{"formula": "AsPt₂Sb", "sg": "No. 156", "xc": "r2SCAN", "As quadrupolar coupling constant C_Q (absolute value) [MHz]": 86.0, "highest ν_NQR(As) [MHz]": 43.0}
{"formula": "RhSn₂Y₆", "sg": "No. 189", "xc": "r2SCAN", "atomic volume [Å³/atom]": 28}
{"formula": "PdRu₂Y₄", "sg": "No. 166", "xc": "r2SCAN", "plasma frequency [eV]": 3.29, "Fermi velocity v_F (rms) [×10⁵ m/s]": 4.76, "ρ_0 × λ [×10⁻¹⁶ Ω m²]": 22.4, "plasma frequency along the direction where it is lowest [eV]": 2.95, "maximum plasma energy ħω_p [eV]": 3.45, "resistivity scaling figure of merit ρλ for the best axis [×10⁻¹⁶ Ω m²]": 20.6}
{"formula": "Co₂FeSi", "sg": "No. 123", "xc": "r2SCAN + spin-orbit coupling", "spin-only saturation magnetization μ₀M_s [T]": 1.54, "experiment": "Co2FeSi (Fm-3m): saturation magnetisation = 1.546 T (bulk)"}